First-principles data

Formula & Symmetry & Functional & Remark & Net moment [μB/atom] \\
\hline
MoScO2 & P2/c, monoclinic & DFT (r2SCAN) & - & 0.0 \\
In2TlPd2 & P-3m1, trigonal & DFT (r2SCAN) & - & 0.0 \\
GaZn2LiSe4 & I-42m, tetragonal & DFT (r2SCAN) & - & 0.0 \\
Y3C & Immm, orthorhombic & vdW-DF3-opt2 & - & 0.0 \\
Al3Ni4Si & R3, rhombohedral & DFT (r2SCAN) & - & 0.0 \\
CaIrZn2 & Pnma & DFT (r2SCAN) & - & 0.0 \\
InY2 & Pnma, orthorhombic & DFT (r2SCAN) & - & 0.3 \\
AlFe5Si4 & C2/m, monoclinic & DFT (r2SCAN) & - & 0.0 \\
Mo2InRbO8 & P-3m1, trigonal & hybrid DFT (HSE06) & - & 0.0 \\
Sb2AsS2 & C2/m, monoclinic & r2SCAN+rVV10 & - & 0.0 \\
MnCuRbTe2 & I-4m2, tetragonal & r2SCAN+rVV10 & - & 0.0 \\
CoFeSm & Imma, orthorhombic & DFT (r2SCAN) & 4f moments left out & 1.0 \\
Ta2Hf & I4/mmm, tetragonal & DFT (r2SCAN) & - & 0.0 \\
Bi4Au3Dy3 & I-43d, cubic & DFT (r2SCAN) & 4f moments left out & 0.0 \\
V2Ti & I4/mmm, tetragonal & r2SCAN+rVV10 & - & 0.0 \\
Mo3N2 & Fddd, orthorhombic & r2SCAN+rVV10 & - & 0.0 \\
NdPa2O6 & Immm & hybrid DFT (HSE06) & 4f moments left out & 0.0 \\
Rb3GeSe3 & C2/c, monoclinic & r2SCAN+rVV10 & - & 0.0 \\
Ga2Ta5Si & I4/mcm, tetragonal & revTPSS & - & 0.0 \\
AlSiCN & Pmc21, orthorhombic & hybrid DFT (HSE06) & - & 0.0 \\
HgCuBa2O4 & P4/mmm, tetragonal & DFT (r2SCAN) & - & 0.0 \\
MnZr5Sb2 & I4/mcm, tetragonal & DFT (r2SCAN) & - & 0.0 \\
ZnNb4C3 & P63/mmc, hexagonal & DFT (r2SCAN) & - & 0.0 \\
AgFe4 & Fmmm, orthorhombic & DFT (r2SCAN) & - & 2.2 \\
FeCo4Ni4 & I4/mmm & DFT (r2SCAN) & - & 1.4 \\
Pr3AsBr3 & I4132, cubic & r2SCAN+rVV10 & 4f moments left out & 0.0 \\
ThRh4B4 & P42/nmc & DFT (PBEsol) & - & 0.0 \\
Cs3OCl & Pnma, orthorhombic & r2SCAN+rVV10 & - & 0.0 \\
Hf2GeN & P63/mmc, hexagonal & DFT (PBEsol) & - & 0.0 \\
HoAu3N20O56 & P-1, triclinic & HSE06+D3 & 4f moments left out & 0.0 \\
CoAg24Sb7O32 & P1, triclinic & DFT (r2SCAN) & the magnetic order is undecided & 0.0 \\
Cu2Ir & C2/m, monoclinic & DFT (r2SCAN) & - & 0.0 \\